Simulation summary

At the r²SCAN+rVV10 level, Cu2ZnTiS4 (space group I-4) shows a static dielectric constant ε_0 of 13.6.
According to r²SCAN+rVV10, beta-copper(I) thiocyanate (space group P63mc) has a static dielectric constant ε_0 of 5.4.
At the r²SCAN level, Y2Zr3O9 (space group P-1) shows a static dielectric constant ε_0 of 26.1.
At the r²SCAN+rVV10 level, rock-salt lead telluride (space group Fm-3m) shows a static dielectric constant ε_0 of 262.1. As measured, PbTe (Fm-3m) has a static permittivity of 428 (298 K).
According to r²SCAN+rVV10, Rb4K6Tl5Cl15 (space group C2/m) has a static dielectric constant ε_0 of 15.9.
At the r²SCAN level, BaLa2PdO5 (space group P4/mbm) shows a static dielectric constant ε_0 of 29.3.
According to r²SCAN, perovskite YGaO3 has a static dielectric constant ε_0 of 19.0.
At the r²SCAN+rVV10 level, LiScSe2 (space group I41/amd) shows a static dielectric constant ε_0 of 23.7.
At the r²SCAN+rVV10 level, BBO (BaB2O4) (space group C2) shows a static dielectric constant ε_0 of 6.6. In experiments on BaB2O4 (β, R3c), the static permittivity is 6.7 (in the basal plane, constant stress).
According to r²SCAN+rVV10, TlTaBr5Cl3 (space group P1) has a static dielectric constant ε_0 of 13.8.
At the r²SCAN level, ZnBe(CN2)2 (space group C222) shows a static dielectric constant ε_0 of 6.7.
According to r²SCAN+rVV10, TlLuS2 (space group R-3m) has a static dielectric constant ε_0 of 22.4.